Computed values

crystal  space group  functional  result
orthorhombic CaBa3O4  No. 38  r2SCAN meta-GGA  CBM effective mass 0.85 mₑ
hexagonal MgSc3C  No. 194  r2SCAN meta-GGA  mean net atomic charge of Sc from Bader analysis 1.24 e; mean net atomic charge of Mg from Bader analysis -1.33 e; mean net atomic charge of C from Bader analysis -2.38 e
orthorhombic Pt5NiMg6  No. 65  r2SCAN meta-GGA  density of states at the Fermi level with spin-orbit coupling 0.22 per eV per atom; binding energy per atom relative to free atoms (SOC included) 4.13 eV per atom
tetragonal ZnAuPt6  No. 123  r2SCAN meta-GGA  bulk modulus 237 GPa